## amorphous InGaZnO₄ with a surface OH concentration of 6.9 × 10¹⁴ cm⁻², etch step *Zn + *OH + HBr(g) → *Zn-Br + H2O(g) (HBr turning OH into H2O, with its Br going to Zn), 1.16 nm² cell
RPBE//r²SCAN+rVV10 results
remark: not checked against measurements; no saddle was found; one patch of a glass that a learned potential made; the surface is metastable, as it has a lower form
largest cumulative energy rise from any state to a later one on the reaction and desorption pathway: 0.00 eV

## the gas-phase dissociative ionization e⁻ + Mo(C2Me2)(CO)4 → Mo(C2Me2)(CO)3⁺ + CO + 2 e⁻, C2Me2: 2-butyne
B2GP-PLYP-D3(BJ)//ωB97X-D3(BJ) results
remark: not checked against measurements
thermodynamic threshold energy at 0 K: 9.02 eV

## bare W(110) versus amorphous Si₃N₄ with 4.3 NH₂ and 4.3 NH per nm², initial uptake of bis(ethylbenzene)molybdenum after the inhibitor acetylacetone (enol) (100 Pa; a layer with a one-molecule gap in each cell wherever it stays), precursor at 10 Pa
transition-state theory on rev-vdW-DF2//r²SCAN+rVV10 (no better than guessing on published processes) results
remark: this method missed its lab check on sticking probabilities; first steps on ideal surfaces, not a film's selectivity; one patch of a glass that a learned potential made; the slab has a lower form; this approach missed its lab check on selectivity; uptake on Si3N4 is rough
log10 of the W(110)/Si₃N₄ uptake rate ratio at 150 °C: 19.3
log10 of the W(110)/Si₃N₄ uptake rate ratio at 250 °C: 16.9
log10 of the W(110)/Si₃N₄ uptake rate ratio at 350 °C: 15.3

## gas-phase reaction e + CaCl₂ → CaCl + Cl⁺ + 2e
CCSD(T)//ωB97X-D3(BJ) results
remark: not checked against measurements
thermodynamic threshold energy at 0 K: 17.88 eV

## polar orthorhombic HfO₂ (space group Pca2₁), (001) film at +1% biaxial strain, lowest unconstrained path found for polarization reversal in 32 formula units
DFT-LDA results
remark: not checked against measurements
polarization switching barrier: 37.9 meV per formula unit

## OH⁻ attack on Si(SiH₃)₃–F (molecular model of silicon after a halogen etch) in water with rupture of the Si–F bond, 6 further explicit waters, etchant at 1 mol/L, associative path
LC-ωPBE-D3(BJ)/SMD//B3LYP-D4 results
remark: this method missed its lab check; in ωB97M-V/SMD it lies below a neighboring minimum, so is no barrier from that side
G_rel of the Si–O bond-forming, H-transfer transition state TS1 (25 °C, zero at separated reactants): 8.1 kJ mol⁻¹

## a-InZnO (In:Zn = 1:1), O atom (bonded to 3 In and 1 Zn; 3.78 Å from the defect) at interstitial H (charge -1; as a hydroxyl; nearest metals Zn at 2.4 Å, Zn at 2.5 Å, In at 2.5 Å, In at 2.6 Å and In at 2.7 Å)
r2SCAN meta-GGA results
remark: such values missed their lab check; a learned potential made the glass; it may ionize in a larger cell; metals trap two of the electrons, and in HSE06 such forms are almost never as stable as charge +1; includes a lasting rearrangement of the glass
¹⁷O quadrupole coupling constant (C_Q): 1.90 MHz
quadrupolar asymmetry: 0.24

## bare W(110) surface, F atom (bonded to Hf) of intact adsorbed HfF4, coverage 0.88 per nm²
PBEsol ΔSCF on r²SCAN+rVV10 geometries results
remark: not checked against measurements
F 1s XPS chemical shift referenced to F bonded to Hf in the free HfF₄ molecule after addition of the adsorbate-free surface's work function: -3.11 eV

## α-cristobalite SiO₂(101) with 4.9 Q3 silanols (single Si-OH) per nm², reaction O-Hf(NEtMe)3* + H2 → O-HfH(NEtMe)2* + HNEtMe (co-reactant's ligand exchange; following O-H* + Hf(NEtMe)4 → O-Hf(NEtMe)3* + HNEtMe; the grafted Hf is bonded to one O and one OH of the surface), 1.63 nm² cell
rev-vdW-DF2//r²SCAN+rVV10 results
remark: not checked against measurements
energy of adsorption before reaction, with negative values for bound states: -0.10 eV
E_rxn (separated products vs. separated reactants): 1.05 eV
reaction energy from separated reactants to separated products, best site found: 0.92 eV
pre-desorption reaction energy, from separated reactants to adsorbed products: 0.38 eV
product desorption energy: 0.68 eV

## clean α-Al₂O₃(0001), ligand transfer O* + CF4 → O-CF3* + F*, which hands F to a top Al atom (originally bonded to 3 O), 1.37 nm² cell
rev-vdW-DF2//r²SCAN+rVV10 results
remark: not checked against measurements
energy of adsorption before the reaction step (negative if bound): -0.31 eV
best-site reaction energy, ΔE_r, with the separated reactants as the zero of energy: -1.38 eV

## amorphous Si3N4 with 4.3 NH2 and 4.3 NH per nm², O atom (bonded to C, and to Si of the surface) of intact adsorbed MeCHO, coverage 0.86 per nm²
r²SCAN ΔSCF on r²SCAN+rVV10 geometries results
remark: its lab check passed, but had no case like this; one small patch, and a learned potential made the glass; the surface is metastable, as it has a lower form; at best metastable, as a reacted form is lower
BE(O 1s) relative to E_vac of the surface prior to adsorption (single-line experimental calibration): 535.04 eV

## H/Si(110) at a coverage of one H on every top-layer Si atom, etch step (*Si)(*SiH)2SiH + HF(g) + NH3(g) → (*Si)(*SiH)2SiF + H2(g) + NH3(g) (HF replacing H, with NH3 as the proton's relay), 1.25 nm² cell
r²SCAN+rVV10 results
remark: this method missed its lab check on barriers
energy barrier from the adsorbed reactants to the transition state: 0.80 eV
E_TS (relative to separated reactants): -0.09 eV
transition-state energy relative to the adsorbed products: 1.17 eV